First-principles data

formula	space group	case	theory	remark	density of states N(E) averaged over approximately EF ± 0.4 eV [states/eV per atom]
Ge3Bi2Te6	P1	Sb substituting for Ge (site 3 of 3), 1 in 9	rVV10	doubtful	0.414
tetragonal Ba2Cu4SnSb3	P-4m2	neutral Cu-site vacancy (site 1 of 3), cell size N_atoms = 30	HSE06	-	0.312
tetragonal ZrTa3C4	I4/mmm	-	r2SCAN	-	0.287
tetragonal TaIrCoAl	P4mm	neutral Co-on-Ta antisite defect, cell size N_atoms = 32	HSE06	-	0.335